## transition state in the aqueous oxidation of the Ge-Ge bond of GeH2(GeH3)-GeH3 (a cluster model of germanium) by H2O2, 3 further explicit waters, etchant at 1 mol/L, one-step oxidation; at this point: 2 Ge-O bonds form, Ge-Ge breaks and O-O breaks
B3LYP-D4/C-PCM results
interatomic distance r(Ge-Ge) for the bond to the departing group: 2.535 angstrom
imaginary-mode frequency ν$_{i}$ (magnitude): 500 cm^-1
d(Ge–O) of the forming bond: 2.591 angstrom
angle θ between the incipient bond and the bond to the leaving group (LG): 50 degrees